First-principles data

GaAl2P3 (space group P3m1, no. 156), (11-20) slab, 7.8 Å thick layer by HSE06@PBE → calculated smallest valence-to-conduction band gap at the same k-point 2.312 eV
CrAu4 (space group I4/m, no. 87), (110) slab, 4.6 Å thick layer by RPBE → WF 4.7 eV
orthorhombic NiGe (space group Pnma), (100) surface, 10.6 Å film by PBE (remark: doubtful: it includes the strain energy of another functional's geometry) → surface formation energy 1.7 J/m^2
Al3SbAs2 (space group P3m1, no. 156), (11-20) slab, 8.3 Å thick layer by HSE06@PBE → E_vac − E_VBM 5.4 eV
tetragonal HfO2, neutral O vacancy, +3% biaxial (001) strain, 24-atom supercell, O-rich conditions by PBEsol → formation energy 6.3 eV
GaInO3 (space group R-3), (0001) surface, 18.8 Å film by PBE0@PBE → E_vac − E_VBM 7.9 eV
SiO2 (space group I-4), neutral Si vacancy, 36-atom cell, O-rich by SevenNet-l3i5 (machine-learned potential) (remark: doubtful) → formation energy 5.6 eV
TiH2, (111)-cut slab, thickness t ≈ 8 Å by PBEsol → N(E) within ~0.2 eV of EF 0.761 states/eV per atom
ordered SnS0.5Se0.5Te (space group P3m1, no. 156), Cl-for-Te substitution (site 1 of 2), sublattice concentration 1/8 by MACE-MPA-0 (machine-learned potential) (remark: doubtful: it includes the strain energy of another functional's geometry) → substitution energy E_sub -1.5 eV
CoNiSi4 (space group R-3m, no. 166), neutral interstitial Co, 24-atom host supercell, chemical potentials taken from the elemental phases by PBEsol → formation energy 0.0 eV
RuCo2 (space group C2/m, no. 12) by PBEsol → shortest interatomic distance 2.387 Å
rock-salt SnSe (space group Fm-3m), (110) surface, 18.9 Å film by LAK (remark: doubtful: the k-mesh, or the interpolation on it, may be too coarse) → WF 4.0 eV [experiment: SnSe (Pnma): work function = 3.9 eV]
LiSbSe2 (space group P21/m), neutral Sb interstitial, 32-atom cell, from the pure elements by PBE (remark: doubtful) → formation energy 1.4 eV
LaY5Al2O12 (space group Cm, no. 8) by r²SCAN → average distance d_avg from La to the 7 nearest atoms 2.446 Å, average distance d_avg from Y to the 7 nearest atoms 2.370 Å
CuAl7 (space group C2/m, no. 12), neutral Al vacancy (site 3 of 4), supercell size: 24 atoms, chemical potential limit: Al-rich by PET-OMat-S (machine-learned potential) → formation energy 0.6 eV
AuAlGa (space group F-43m, no. 216), (110) slab, 8.5 Å thick layer by PBEsol → surface formation energy 1.1 J/m^2
zinc-blende SiGe (space group F-43m), (110) surface, 9.8 Å film, hydrogen-capped by PW91 → E_vac − E_VBM 4.6 eV
Ca4As2Se (space group P-6m2, no. 187) by SevenNet-0 (machine-learned potential) → formation energy from the elements -1.3 eV atom⁻¹
NbS2, neutral S vacancy in a sheet, 36-atom cell, S-rich by PBEsol → formation energy 1.9 eV
TiSnS4 (space group Imma), (110) surface, 7.6 Å film by HSE06 → calculated smallest valence-to-conduction band gap at the same k-point 1.415 eV
CuPt-ordered In0.5Ga0.5As, (11-20) slab, 8.3 Å thick layer by PBEsol → E_vac − E_VBM 5.0 eV
HfGeO4 (space group Cmmm, no. 65), neutral interstitial H atom, 24-atom simulation cell by LAK → calculated maximum gap around the Fermi energy 2.951 eV, calculated highest occupied to lowest unoccupied eigenvalue gap 0.000 eV
FeNiI2Br2, two-dimensional crystal by PBEsol (remark: doubtful: the cell and its end members may not have kept one structure) → mixing energy relative to isostructural NiIBr and FeIBr sheets 6.067 meV per atom
In3P2As (space group I-4m2, no. 119), (100) slab, 6.4 Å thick layer by PBE → electron affinity 4.5 eV